Calculated properties

crystal & space group & system & functional & remark & ΔEf [eV] \\
\hline
tetragonal CuZrSiAs & P4/nmm, No. 129 & neutral Cu-on-Si antisite defect, relative to the pure elements, supercell of 32 atoms & DFT (PBE) & doubtful: it includes the strain energy of another functional's geometry & 0.81 \\
rhombohedral ordered InP0.25As0.25Sb0.5 & R3m, No. 160 & neutral P-on-As antisite defect, relative to the pure elements, supercell of 32 atoms & DFT (r2SCAN) & - & 0.18 \\
trigonal ZnMg2O3 & P-3m1, No. 164 & neutral Mg-on-Zn antisite defect, relative to the pure elements, supercell of 24 atoms & LAK & doubtful: it includes the strain energy of another functional's geometry & -2.80 \\
MoS2 & - & neutral Mo vacancy in a sheet, under +1.5% of biaxial strain in its plane, 36-atom cell, S-rich & DFT (LDA) & - & 4.56 \\
CdCl2 & - & neutral Cd vacancy in a sheet, 36-atom cell, Cd-rich & SevenNet-0 (machine-learned potential) & - & 3.50 \\
monoclinic SnGeSiN4 & Pm, No. 6 & neutral Ge-site vacancy (site 1 of 2), relative to the pure elements, supercell of 28 atoms & DFT (PBEsol) & - & 9.12 \\
Hf2SSe3 & P3m1 & neutral S interstitial, under -2% of biaxial strain in the (0001) plane, 24-atom cell, from the pure elements & vdW-DF-cx & doubtful & 1.23 \\
orthorhombic PtIrHf2Si2 & Pmc2_1, No. 26 & neutral Si-on-Ir antisite defect, relative to the pure elements, supercell of 24 atoms & DFT (PBEsol) & - & 1.84 \\
rock-salt yttrium arsenide & - & neutral As-site vacancy, in the yttrium-rich limit, using a cell of 32 atoms & WC & doubtful: it includes the strain energy of another functional's geometry & 0.20 \\
tetragonal AlIn2As3 & I-4m2, No. 119 & neutral As-on-Al antisite defect, relative to the pure elements, supercell of 30 atoms & MACE-MPA-0 (machine-learned potential) & - & 1.82 \\
orthorhombic Ga4Ba7As9 & Pmmn, No. 59 & neutral Ba-site vacancy (7-fold site), relative to the pure elements, supercell of 40 atoms & DFT (PBEsol) & doubtful & 4.33 \\
beta-H2CdO2 & - & neutral Cd-site vacancy, -1.6% biaxial epitaxial strain on (0001) (ordered-phase indexing), 45-atom simulation cell, elemental phases as reference & rSCAN & doubtful: it includes the strain energy of another functional's geometry & 5.53 \\
Cs2LiInBr6 & Fm-3m & neutral H interstitial, 30-atom cell, from the pure elements & DFT (PBEsol) & doubtful: it includes the strain energy of another functional's geometry & 1.06 \\
2H-tin disulfide & P-3m1, No. 164 & neutral S-on-Sn antisite defect, +1% biaxial (0001) strain, 27-atom supercell, Sn-rich conditions & SevenNet-0+D3(BJ) (machine-learned potential) & - & 3.49 \\
monoclinic Sb2OTe2 & C2/m, No. 12 & neutral O-site vacancy, relative to the pure elements, supercell of 30 atoms & PBE+D3(BJ) & - & 3.22 \\
willemite-II silicon nitride & - & neutral interstitial H atom, in the nitrogen-rich limit, using a cell of 28 atoms & MACE-MPA-0 (machine-learned potential) & - & 0.29 \\